First-principles data

compound  method  remark  result  experiment
PrOI (001)/Ge (110) junction, lattice match 4  r2SCAN+rVV10 with HSE06 band edges  4f levels left out  valence band offset ΔEv (positive if lower in Ge) -2.36 eV; conduction band offset ΔEc (positive if lower in Ge) 1.29 eV  -
BiGaO₃ (001)/Ta₃N₅ (110) junction  r2SCAN+rVV10 with HSE06 band edges  -  valence band offset ΔEv (positive if lower in Ta₃N₅) -0.720 eV; conduction band offset ΔEc (positive if lower in Ta₃N₅) -0.0145 eV  -
Nb (111) on a KNO₃ (11-20) substrate  r2SCAN+rVV10  -  smallest cross-interface atomic separation 1.83 Å; interface dipole potential 0.0157 eV  -
CaS (100)/SrMg₂Sb₂ (0001) junction  r2SCAN+rVV10 with HSE06 band edges  -  valence band offset ΔEv (positive if lower in SrMg₂Sb₂) -2.19 eV; conduction band offset ΔEc (positive if lower in SrMg₂Sb₂) -0.0860 eV  -
LaP (100) on a cubic GeTe (100) substrate  r2SCAN+rVV10  -  interface separation energy 1.11 J/m^2; smallest cross-interface atomic separation 2.50 Å; interface dipole potential -1.18 eV  -
Au (111) on a SrCO₃ (001) substrate  r2SCAN+rVV10  -  smallest cross-interface atomic separation 3.07 Å; interface dipole potential 1.15 eV  -
ThTe (100) on a Nb₅Si₃ (110) substrate  r2SCAN+rVV10  -  interface separation energy 3.48 J/m^2; smallest cross-interface atomic separation 2.81 Å; contact potential difference Φ(ThTe) − Φ(Nb₅Si₃) -0.429 eV  -
TiB (210) on a HfN (100) substrate  r2SCAN+rVV10  -  interface separation energy 3.86 J/m^2; smallest cross-interface atomic separation 2.25 Å; contact potential difference Φ(TiB) − Φ(HfN) 2.17 eV  -
2D heterostructure GeH/Bi₂Te₃  r2SCAN+rVV10  -  areal binding energy 8.46 meV/Å^2; interlayer separation 2.87 Å; interface dipole energy -0.00743 eV  -
InGaSb₂ (100) [zincblende (110)] on a BeTe (110) substrate  r2SCAN+rVV10  -  interface separation energy 0.343 J/m^2; smallest cross-interface atomic separation 2.33 Å; interface dipole potential -0.0300 eV  -
TaC (100) on a hexagonal Co (0001) substrate  r2SCAN+rVV10  -  interface separation energy 3.02 J/m^2; smallest cross-interface atomic separation 2.17 Å; contact potential difference Φ(TaC) − Φ(Co) -1.53 eV  -
Fd-3m Si(110) on Pbca HfO2(010)  r2SCAN+rVV10 with HSE06 band edges  -  valence band offset ΔEv (positive if lower in HfO₂) 4.34 eV; conduction band offset ΔEc (positive if lower in HfO₂) -0.555 eV  the interface of Si with HfO2: valence band offset = 3.04 eV (Si's edge is the higher, high-k gate stack on Si); the interface of Si with HfO2 (amorphous): conduction band offset = 1.55 eV (HfO2's edge is the higher, film)